{"compound": "NiCl(NH2)⁺ → Cl⁺ + Ni(NH2) in the gas phase", "method": "ωB97M-V//ωB97X-D3(BJ)", "remark": "not checked against measurements; a ground state's spin is unsure; spin-contaminated", "E_diss at 0 K [eV]": 7.69}
{"compound": "gas-phase reaction Sc(Me-amd)Cp2 → ScCp2 + Me-amd", "system": "Me-amd: N,N'-dimethylacetamidinate", "method": "ωB97M(2)//PBE0-D3(BJ)", "remark": "not checked against measurements", "ΔH_298K of reaction [kJ/mol]": 456.8}